{"compound": "La2Au2Ti3O10", "space_group": "Cmce, no. 64", "system": "(001)-oriented surface", "method": "r²SCAN", "γ_surf [J/m^2]": 1.0}
{"compound": "Ni13Ir2O16", "space_group": "R-3m, no. 166", "method": "r2SCAN+U", "cell volume per atom [Å^3/atom]": 10}
{"compound": "rocksalt CaSe", "system": "temperature: 300, carriers: holes, doping: 19", "method": "strained cells' stresses (r2SCAN+rVV10)", "longitudinal modulus CL as entered in AMSET [GPa]": 104}
{"compound": "ZrP2", "space_group": "C2/m, no. 12", "system": "(10-1)-oriented surface", "method": "r²SCAN", "γ_surf [J/m^2]": 0.8}
{"compound": "CsHf5Ta2N8", "space_group": "P-6m2", "method": "r²SCAN", "theoretical bandgap energy [eV]": 0.0}
{"compound": "TbCo2As2", "space_group": "I4/mmm", "method": "r²SCAN", "ρ [g/cc]": 9.03, "formation energy ΔEcp relative to the most competing phases [meV per atom]": 87, "DOS at the Fermi level [per eV per atom]": 0.33}
{"compound": "CoCrO3", "space_group": "R-3, no. 148", "method": "HSE", "total magnetic moment per atom [μB per atom]": 0.0}
{"compound": "ThSiC2", "space_group": "P212121, no. 19", "method": "r²SCAN", "ρ [g/cc]": 8.42, "formation energy ΔEcp relative to the most competing phases [meV per atom]": 278, "E_coh per atom [eV/atom]": 6.59}
{"compound": "Hf6O11F2", "space_group": "P-1, no. 2", "method": "r²SCAN", "ρ [g/cc]": 9.70, "formation energy ΔEcp relative to the most competing phases [meV per atom]": 38, "E_coh per atom [eV/atom]": 7.55}
{"compound": "RuSbAs", "space_group": "P21/c, no. 14", "system": "(001)-oriented surface", "method": "r²SCAN", "remark": "on (001), next to Ru", "ΔE‡_diss(H2*, r²SCAN) [eV]": 0.06, "r2SCAN transition-state energy for H2 dissociation [eV]": -0.55, "H2 dissociated-state energy with the fragments next to each other (r2SCAN meta-GGA) [eV]": -0.57}
{"compound": "KH11C6O2", "space_group": "P-1, no. 2", "method": "HSE06+D3", "theoretical bandgap energy [eV]": 6.5}
{"compound": "CuScNb7TcO21", "space_group": "P1", "method": "r²SCAN", "total magnetic moment per atom [μB per atom]": 0.0}